Simulation summary

formula; space group; system; method; result
WTiTa; Imma; -; PET-OMat-S (machine-learned potential); lowest optical phonon frequency at Γ (imaginary shown as negative) 90.38 1/cm
AgNi2V; P4/mmm; at the lattice parameters of VPd2Ag; DFT-PBEsol; lowest optical phonon frequency at Γ (imaginary shown as negative) 60.37 1/cm
GaNi4Sc; Cmmm; -; DFT-PBEsol; "lowest optical phonon frequency at Γ (imaginary shown as negative) 81.87 1/cm; electron-phonon coupling constant λ 0.205; electron MFP at 300 K 9.573 nm"
In2GaZnAu4Ba2; C222; +1% equibiaxial strain in (001); MACE-MPA-0 (machine-learned potential); lowest optical phonon frequency at Γ (imaginary shown as negative) 24.46 1/cm